DFT results

According to vdW-DF2, adsorbed SiH3(NiPr2) on clean NiAl(110) (non-dissociative adsorption, θ = 1.08 nm⁻²) (remark: partly dissociated, with a bond stretched by over 18%) has a shortest bond from adsorbate H to surface Ni of 1.60 Å.

At the r2SCAN+rVV10 level, SiH(NMe2)3 adsorbed on bare Ni(111) (non-dissociative adsorption, θ = 1.20 nm⁻²) (remark: at best metastable, as a reacted form is lower in r2SCAN+rVV10) shows a shortest bond from adsorbate H to surface Ni of 1.63 Å, a maximum adsorption-induced Si–H bond length change of 0.082 Å and a maximum adsorption-induced Si–N bond length change of -0.020 Å.

At the RPBE level, H2 adsorbed on bare NiSi(010), in the setting Pnma, whose b is the shortest axis (coverage 0.89 per nm², intact) (remark: the thin slab distorts; the surface is metastable, as it has a lower form) shows a shortest bond from adsorbate H to surface Ni of 1.75 Å.